{"formula": "YScO3(001) deposited on BiOI(001)", "xc": "r²SCAN+rVV10 with HSE06 band edges", "remark": "this method missed its lab check", "CBM of YScO3 relative to BiOI [eV]": 5.11}
{"formula": "stannite InZn2CuSe4", "case": "neutral In vacancy, In-rich", "xc": "r2SCAN", "remark": "ends as Cu on In's site beside a vacancy of Cu", "ΔEf [eV]": 2.4}
{"formula": "LiAlVF6", "sg": "P-31c", "xc": "r²SCAN with spin–orbit coupling", "magnetic anisotropy energy density [MJ/m³]": 0.032, "magnetocrystalline energy [meV per magnetic atom]": 0.019}
{"formula": "chalcopyrite SnZnP2", "case": "Sn-site Mn, in the growth that favours it most", "xc": "r²SCAN with HSE06 band edges", "E_form (EF at midgap) [eV]": 1.10}
{"formula": "cubic Zn4B6O12Te", "sg": "I-43m", "case": "at 300 K", "xc": "r2SCAN", "κ_lat [W m⁻¹ K⁻¹]": 14, "phonon thermal conductivity κph in grains of size 100 nm [W m⁻¹ K⁻¹]": 5.5, "lattice thermal diffusivity [mm²/s]": 6.0}
{"formula": "tetragonal Mn2SrBaO5", "sg": "P4/mmm", "xc": "r2SCAN", "magnon velocity (minimum) [km/s]": 14}
{"formula": "Sr2In2O5", "sg": "C2/m", "case": "Cl on O's site, site 2a at 0 0 0, in the growth that favours it most", "xc": "r²SCAN with HSE06 band edges", "remark": "further charges may be stable", "E_form (EF at midgap) [eV]": 1.07}
{"formula": "orthorhombic VBa3O6", "sg": "Cmc2_1", "xc": "r²SCAN shifted to the HSE06 gap", "index of refraction n for 589 nm light": 1.58}
{"formula": "monoclinic CrLi2Cl4", "sg": "C2/m", "xc": "r²SCAN with spin–orbit coupling", "orbital magnetic moment of chromium with spins along the b axis [Bohr magnetons]": -0.008}
{"formula": "cubic GaIrTiMg", "sg": "F-43m", "xc": "HSE06 with spin–orbit coupling", "ratio of electrical conductivity to relaxation time at 900 K without doping [×10¹⁸ per Ω m s]": 0.0026}
{"formula": "rhombohedral OsFrF6", "sg": "R-3", "xc": "r2SCAN", "electric field gradient Vzz at Os [×10²¹ V/m²]": -1.55, "osmium electric field gradient (EFG) asymmetry parameter": 0.00, "magnitude of the Os quadrupole coupling constant [MHz]": 32.2, "highest NQR transition frequency for Os [MHz]": 16.1}
{"formula": "amorphous TixSi1−xO2 (x = 0.8) on a SiGe substrate", "xc": "r2SCAN", "remark": "a learned potential made the glass; this method failed its lab check", "gate dielectric density [g/cc]": 2.712, "electronic dielectric constant of the gate insulator": 3.551}
{"formula": "monoclinic Zn2MoO7Te", "sg": "P2_1", "case": "Zn-site Co, site 2a at 0.02 0 0.26, in the growth that favours it most", "xc": "r²SCAN with HSE06 band edges", "E_form (EF at midgap) [eV]": 0.13}
{"formula": "chalcopyrite NaPN2", "sg": "I-42d", "xc": "r2SCAN", "remark": "signs depend on the cell's orientation", "Pockels coefficient r63 [pm/V]": -0.49}
{"formula": "trigonal AgAsTeO6", "sg": "P-31c", "case": "As antisite on the Te site, in equilibrium with the phases into which the crystal would decompose", "xc": "r²SCAN with HSE06 band edges", "remark": "further charges may be stable", "ΔEf(q = 0) with the Fermi energy at the VBM [eV]": 0.94, "ΔEf(q = -1) with the Fermi energy at the VBM [eV]": 1.61}
{"formula": "MgS/In0.5Al0.5P on Ge(110)", "xc": "HSE06 with spin–orbit coupling", "remark": "this method failed a lab check: barrier for electrons", "CBM of In0.5Al0.5P relative to MgS [eV]": -0.283}
{"formula": "tetragonal CoAg2F6", "sg": "P4_2/mnm", "xc": "r2SCAN", "ΘCW [K]": 141}
{"formula": "tetragonal IrRhO4", "sg": "I4_1md", "xc": "r2SCAN", "electric field gradient Vzz at Ir [×10²¹ V/m²]": -20.4, "iridium electric field gradient (EFG) asymmetry parameter": 0.12, "magnitude of the Ir quadrupole coupling constant [MHz]": 402, "highest NQR transition frequency for Ir [MHz]": 201}
{"formula": "monoclinic C9H9Br2CuN2", "sg": "C2/m", "case": "p-type transport", "xc": "HSE06 with spin–orbit coupling", "remark": "The holes are so heavy that they may hop rather than move in bands, which the calculation assumes", "Seebeck coefficient at 900 K and a carrier concentration of 1e+18 cm⁻³ [μV/K]": -161}
{"formula": "Rb3HSe2O8", "sg": "C2/c", "case": "holes", "xc": "HSE06 with spin–orbit coupling", "remark": "The holes are so heavy that they may hop rather than move in bands, which the calculation assumes", "max. power factor/τ (T = 300 K) [×10¹⁰ W/(m K² s)]": 5.7, "max. power factor/τ (T = 600 K) [×10¹⁰ W/(m K² s)]": 6.8, "max. power factor/τ (T = 900 K) [×10¹⁰ W/(m K² s)]": 6.3}
{"formula": "monoclinic IrFe3P8", "sg": "P2/m", "xc": "r²SCAN with spin–orbit coupling", "magnetic anisotropy energy density [MJ/m³]": 0.013, "magnetocrystalline energy [meV per magnetic atom]": 0.0066}
{"formula": "hexagonal Pb3FeLa5", "sg": "P6_3/mcm", "xc": "r²SCAN with spin–orbit coupling", "μ_orb of Fe (spins ∥ c) [Bohr magnetons]": 0.063, "μ_orb of Pb (spins ∥ c) [Bohr magnetons]": 0.008, "Fe orbital moment for magnetization along the a axis [Bohr magnetons]": 0.059, "Pb orbital moment for magnetization along the a axis [Bohr magnetons]": 0.004}
{"formula": "rhombohedral TiBaO3", "case": "Ba-site Co, in the growth that favours it most", "xc": "r²SCAN with HSE06 band edges", "ΔEf(q = +3) with the Fermi energy at the VBM [eV]": -1.07, "ΔEf(q = +2) with the Fermi energy at the VBM [eV]": -1.49, "ΔEf(q = +1) with the Fermi energy at the VBM [eV]": 0.07, "ΔEf(q = 0) with the Fermi energy at the VBM [eV]": 1.75}
{"formula": "hexagonal Ca3La3B5O15", "sg": "P6_3mc", "case": "neutral La vacancy, La-rich", "xc": "r2SCAN", "formation energy before relaxation [eV]": 16.14}
{"formula": "Ag2ZnSnS4", "sg": "I-4", "xc": "r2SCAN", "effective mass of the hole polaron [mₑ]": 0.71}
{"formula": "bismite (Bi2O3)", "case": "Bi-site Sn, site 4e at 0.02 0.18 0.36", "xc": "r²SCAN with HSE06 band edges", "luminescence band width at 300 K for capture of a hole by the defect with charge -1 [eV]": 0.55}
{"formula": "Mn4Pd15Bi", "sg": "P4/mmm", "xc": "r²SCAN with spin–orbit coupling", "magnetic anisotropy energy density [MJ/m³]": 0.20, "magnetocrystalline energy [meV per magnetic atom]": 0.094}
{"formula": "orthorhombic Ga3AuCa2", "sg": "Fmmm", "case": "197Au Mössbauer parameters", "xc": "r2SCAN", "ΔEQ(Au) [mm/s]": 4.35, "electric field gradient Vzz at Au [×10²¹ V/m²]": 41.0, "gold electric field gradient (EFG) asymmetry parameter": 0.05}
{"formula": "α-Al2BaGe2", "xc": "r²SCAN with spin–orbit coupling", "remark": "The undoped crystal's own electrons and holes change the coefficient by 10 μV/K or more up to 10²⁰ per cm³ at 300 K, up to 10²⁰ at 600 K and up to 10²⁰ at 900 K, and the second set's often at heavier doping and lower temperature too. Those values, of which some even have their sign reversed, hang on the overlap, and on giving electrons and holes the same relaxation time. r2SCAN can close a real gap. HSE06 gives these bands no gap", "undoped Seebeck coefficient at 300 K [μV/K]": -7}
{"formula": "tetragonal Sn2Sr5Sb", "sg": "I4/mcm", "xc": "r2SCAN", "mean Bader basin volume V_Bader of Sr [Å^3]": 24.1, "mean Bader basin volume V_Bader of Sn [Å^3]": 51.5, "mean Bader basin volume V_Bader of Sb [Å^3]": 64.1}
{"formula": "tetragonal AlRh5Mg2B2", "sg": "P4/mbm", "xc": "r²SCAN with spin–orbit coupling", "remark": "The undoped crystal's own electrons and holes change the coefficient by 10 μV/K or more up to 10²¹ per cm³ at 300 K, up to 10²¹ at 600 K and up to 10²¹ at 900 K, and the second set's often at heavier doping and lower temperature too. Those values hang on the overlap, and on giving electrons and holes the same relaxation time. r2SCAN can close a real gap", "Seebeck coefficient at zero doping and 300 K with 1/τ(E) ∝ DOS(E) [μV/K]": 6}
{"formula": "orthorhombic AuPdMn2", "sg": "Pmmm", "case": "197Au Mössbauer parameters", "xc": "r2SCAN", "ΔEQ(Au) [mm/s]": -0.95, "electric field gradient Vzz at Au [×10²¹ V/m²]": -8.14, "gold electric field gradient (EFG) asymmetry parameter": 0.79}